Ga-site vacancy close to the Al2O3/In0.5Ga0.5As(110) interface, interface 1, upper (110) surface of In0.5Ga0.5As adjoining Al2O3: site 1.0 Å within In0.5Ga0.5As, bonded to 3 As + 1 O | r2SCAN (remark: one site in one model; one charge is only metastable; includes a wider rearrangement of the stack; the carrier is trapped on other atoms nearby; the same calculation in HSE06 missed its lab check) | ε(-2/-3) − E_VBM, In0.5Ga0.5As: 0.53 eV
an In vacancy near the interface of pseudomorphic In0.5Ga0.5As on InP(001), 6.7 Å into the InP from interface 1, at a site bonded to 4 P | TASK (remark: one site in one model; a metastable level in HSE06; the defect moves or rebonds away from this site; the same calculation in HSE06 missed its lab check) | ε(+1/0) − E_VBM, In0.5Ga0.5As: 0.69 eV